Calculated properties

compound  space group  system  functional  remark  result
amorphous InGaZnO_x (In/Ga/Zn molar ratio 2/3/1)  -  Ga atom (bonded to 4 O; 3.99 Å from the defect) at interstitial H (charge +1; as a hydroxyl; nearest metals Zn at 2.3 Å, Zn at 2.4 Å, Ga at 2.4 Å, Ga at 2.5 Å and In at 3.0 Å)  r²SCAN  such values missed their lab check; a learned potential made the glass  NQCC C_Q for Ga-71 -11.9 MHz; EFG asymmetry parameter η 0.69
fourth transition state in the aqueous cleavage of the Si-Si bond of SiF3-Si(SiH3)(GeH3)2 (a cluster model of SiGe) by F⁻  -  3 further explicit waters, etchant at 1 mol/L, associative path; at this point: H transfer  ωB97M-V/SMD//B3LYP-D4  -  IAO atomic charge at the Si centre 2.05 e; q<sub>IAO</sub>(leaving Si) -0.34 e
GaAs  F-43m, no. 216  Sb substituting for As at the Ga core of a 30° Shockley partial, Burgers vector 1/6⟨112⟩, line along ⟨110⟩, glide plane (111), core structure: glide set, with its core atoms paired along the line, one defect per 16.0 Å of line  HSE06 on r2SCAN geometries  not checked against measurements  thermodynamically stable defect charge state at the core, midgap Fermi level 0.00 e; equilibrium charge state q in the bulk for E<sub>F</sub> = E<sub>VBM</sub> + E<sub>g</sub>/2 0.00 e
W  Pm-3n, no. 223  Cr interstitial defect  r²SCAN  not checked against measurements  dissolution energy of Cr, referenced to bulk Cr 6.04 eV
CH<sub>4</sub> adsorbed on the (10-11) facet of Ni<sub>2</sub>Al<sub>3</sub> with Al as the terminating layer  -  -  detailed balance with unit sticking on rev-vdW-DF2  this method missed its lab check on binding energies  log10(k<sub>d</sub>/s⁻¹) for desorption at 200 °C 11.2; log10(k<sub>d</sub>/s⁻¹) for desorption at 300 °C 11.2; log10(k<sub>d</sub>/s⁻¹) for desorption at 400 °C 11.2
cubic In<sub>2</sub>O<sub>3</sub>  -  complex formed by Mg at the In position and a F interstitial defect, charge -1, spin 1/2, on the In site with 6 O at a mean 2.18 Å, about C1 symmetry, nucleus: In with 5 O at 2.12 to 2.20 Å and 1 F at 2.13 Å, 3.11 Å from the atom with the most spin  r2SCAN on HSE06 geometries  a lower, rearranged state exists  ¹¹⁵In nuclear quadrupole coupling constant 220 MHz; atomic spin population (Voronoi partitioning) -0.002 electrons
HfSiO<sub>4</sub>  I4<sub>1</sub>/amd, no. 141  vanadium at the Hf position, q = -1, S = 1, approx. Cs point group  PBEsol on HSE06 geometries  -  integrated spin density summed over all Hf sites 0.01 electrons; integrated spin density summed over all O sites 0.11 electrons; integrated spin density summed over all Si sites 0.01 electrons; integrated spin density summed over all V sites 1.86 electrons
N on O's site in amorphous Ga-Zn oxide (Ga:Zn = 2:1)  -  at an O site originally bonded to Ga at 1.83 Å, Ga at 1.84 Å, Zn at 2.02 Å  r²SCAN  a learned potential made the glass; not checked against measurements, and a related check on crystals missed; one site in one model  ΔE for filling V_O with ½N<sub>2</sub> (q = 0 → -1, E<sub>F</sub> = E<sub>CBM</sub>, negative if favorable) 0.18 eV; ΔE for filling V_O with ½N<sub>2</sub> (q = +2 → -1, E<sub>F</sub> = E<sub>CBM</sub>, negative if favorable) -0.70 eV
[Ag(C<sub>2</sub>H<sub>7</sub>NO)<sub>2</sub>]⁺(aq)  -  distorted T-shaped, singlet, ligand bound by 1 alcohol OH and 2 amine N, protonated at alcohol O and coordinated alcohol O; ligand, in any protonation state: ethanolamine  ωB97M-V/SMD//B3LYP-D4 with no outer waters  -  IAO partial charge of Ag 0.64 e; mean intrinsic atomic orbital charge per ethanolamine ligand 0.18 e; q<sub>IAO</sub>(most positive H) 0.409 e
wurtzite ZnO  -  complex formed by F at the O position and a Zn monovacancy, spin state with total moment 2 μB for defect charge +1 and 1 μB for defect charge 0  DD-r2SCAN  such values missed their lab check  ΔE<sub>rel</sub> at q = +1, initial geometry q = 0 0.76 eV; HR factor, q = +1, starting at the q = 0 geometry 24; effective mode energy in charge state +1, one-dimensional +1/0 configuration coordinate 26 meV; ΔE<sub>rel</sub> at q = 0, initial geometry q = +1 0.97 eV; HR factor, q = 0, starting at the q = +1 geometry 28; effective mode energy in charge state 0, one-dimensional +1/0 configuration coordinate 31 meV
the reaction SiCl* → Cl* + Si* on Si-terminated tetragonal WSi2(112) precovered with 14.5 Si per nm²  -  1.24 nm² cell  RPBE//rev-vdW-DF2  the surface itself rearranges; the layer rearranges into a lower form than its reference; the search may have missed a lower arrangement of the layer  activation energy from the adsorbed reactant 1.07 eV
corundum (Al<sub>2</sub>O<sub>3</sub>)  -  N at the O position, spin state with total moment 1 μB for defect charge +2 and 0 μB for defect charge +1  DD-r2SCAN  the spin is unsure; from an extrapolated curve; such barriers missed their lab check, and real ones can be far lower  classical hole-capture energy barrier from the crossing of the configuration-coordinate curves, initial charge +1 0.02 eV
amorphous In-Zn-O with In:Zn = 1:2  -  O atom (bonded to 2 In and 2 Zn; 3.14 Å from the defect) at an O vacancy holding one H (charge -1; as H on metal; the missing O was bonded to 1 In and 3 Zn; nearest metals Zn at 1.9 Å, Zn at 2.1 Å, In at 2.3 Å, Zn at 2.4 Å and Zn at 2.8 Å)  r²SCAN  not checked against measurements; a learned potential made the glass; it may ionize in a larger cell; metals trap two of the electrons, and in HSE06 such forms are almost never as stable as charge +1; without the cell's charged background, about 0.2 eV higher per unit of positive charge; with the core hole its sign may differ  initial-state O 1s core-level binding energy shift relative to the O average in the defect-free film 0.11 eV; O 1s binding energy shift without final-state effects, relative to the same atom in the absence of the defect 0.04 eV
2H-WSe<sub>2</sub>  -  complex formed by N at the Se position and a Se monovacancy, 2H polytype, at the measured lattice, charge 0, C1 but nearly C3v symmetry, local vibrational mode: the highest of 3, mainly a stretch of W-N  HSE  -  harm. freq. 707 cm⁻¹
vacancy on the Ga site near the interface of Si<sub>3</sub>N<sub>4</sub> on both polar surfaces of Al<sub>0.25</sub>Ga<sub>0.75</sub>N  -  Al<sub>0.25</sub>Ga<sub>0.75</sub>N side of interface 1 (metal face (0001), against Si<sub>3</sub>N<sub>4</sub>), 0.7 Å deep, coordinated by 4 N  HISS  one site in one model; includes a wider rearrangement of the stack; not converged with the cell's size; the same calculation in HSE06 missed its lab check  effective correlation energy U_eff at charge state +3 0.96 eV; effective correlation energy U_eff at charge state +2 -0.27 eV
bare MgO(100)  -  reaction Mg(dmae)2* + 2 H* (on O) → Mg vacancy holding 2 H + Mg(dmae)2(g) (dmae = 2-dimethylaminoethoxide) at a top Mg atom (originally bonded to 5 O), 1.41 nm² cell  r2SCAN+rVV10  not checked against measurements; a state may be metastable; crowded by its periodic images  etch product desorption energy 3.57 eV
NiCl<sub>2</sub>* scission to NiCl* + Cl* over Ni-terminated δ-phase Ni<sub>2</sub>Si (100) (lattice axes b < a < c) carrying 3.8 preadsorbed N(CH<sub>3</sub>)<sub>2</sub> per nm²  -  A = 1.05 nm²  rev-vdW-DF2  this method missed its lab check on clean surfaces' barriers; the surface itself rearranges; the layer rearranges into a higher form than its reference, and a lower one may exist  activation energy from the adsorbed reactant 0.11 eV; transition-state energy relative to the gas-phase reactant -3.02 eV; coverage-induced shift of the transition-state energy from its clean-surface value, both relative to the gas phase 0.65 eV
surface reaction CH<sub>2</sub>CO_ads → CH<sub>2</sub>C_ads + O_ads on NiSi(010) terminated by both Ni and Si atoms (axis convention b < a < c)  -  -  rev-vdW-DF2  this method missed its lab check  activation energy from the adsorbed reactant 1.48 eV; transition-state energy relative to the gas-phase reactant -1.06 eV
amorphous SiO2 with 4.1 OH per nm²  -  etch step (*O)2SiF2 + HF(g) → (*O)SiF3 + *OH (HF breaking the Si-O back bond, with a neighbouring group of the surface as the proton's relay), at a site where one Si atom starts bonded to F at 1.58, F at 1.58, O at 1.59, O at 1.61 Å, 1.45 nm² cell  r2SCAN+rVV10  one patch of a glass that a learned potential made; one site of one small amorphous model; the surface is metastable, as it has a lower form  zero-point correction to ΔE<sub>r</sub>, infinitely separated reactants to product 0.10 eV
Ru(0001) with no preadsorbed species  -  band of the rock of CH3 bonded to Si (the higher in wavenumber of 2 such; one mode per cell) at the reacting site after the step SiMe3* → SiMe2* + Me* (earlier: SiMe3(NMe2) dissociates at its bond to NMe2), simulation cell of 1.0 nm²  rev-vdW-DF2  such values missed their lab check in r2SCAN+rVV10; the product may have lower forms  harm. freq. 810 cm⁻¹
the gas-phase ion-pair formation e⁻ + InCp3 → InCp2⁺ (rearranged) + Cp⁻ + e⁻  -  -  PBE0-D3(BJ)//ωB97X-D3(BJ)  not checked against measurements  thermodynamic threshold energy at 0 K 6.51 eV
amorphous In<sub>3</sub>GaZn<sub>2</sub>O<sub>8</sub> capped with amorphous Al<sub>2</sub>O<sub>3</sub>  -  O vacancy with added N (charge +1; 7.0 Å into the amorphous In3GaZn2O8 from the interface; nearest its centre are N at 0.0 Å, O at 1.5 Å and In at 2.2 Å) in a stack  PBEsol on HSE06 geometries  atoms' shifts narrowly missed their lab check; one small model of the interface; includes a wider rearrangement of the stack  defect-induced initial-state O 1s core-level shift for one atom 1.5 Å from the defect center 1.98 eV; initial-state ΔBE(In 3d) due to the defect (avg. of 2 atoms, lower ΔBE of 2 site types 2.2 Å from defect center) 0.07 eV; defect-induced initial-state In 3d binding-energy shift for one atom 2.2 Å from the defect center (higher-valued of 2 site types at that distance) 0.46 eV; defect-induced initial-state O 1s core-level shift for one atom 2.8 Å from the defect center -0.10 eV; defect-induced initial-state O 1s core-level shift for one atom 2.9 Å from the defect center -0.04 eV; defect-induced initial-state O 1s core-level shift for one atom 3.0 Å from the defect center 0.69 eV
Ta solute at the fcc Ir Σ5 (001) twist boundary  -  areal solute density 1.35 atoms/nm²  GGA-PBEsol  the same calculation in r2SCAN missed its lab check  segregation energy at the most stable site, relative to the most stable site in bulk Ir (negative = bound) -0.25 eV
AuAl<sub>2</sub>  Fm-3m, no. 225  solute K atoms, Δμ<sub>i</sub> ≤ 0 and vacancy E<sub>f</sub> ≥ 0 as the only bounds on the rich limits, no limits from other compounds  RPBE on r2SCAN geometries  the same calculation in r2SCAN missed its lab check; may not be converged with the cell's size; this route is in doubt  activation energy for Al-vacancy-mediated diffusion at equilibrium under Au-rich conditions, referenced to the most stable site 0.64 eV; equilibrium activation energy Q for diffusion via Al vacancies in the Al-rich limit, measured from its lowest-energy site 1.27 eV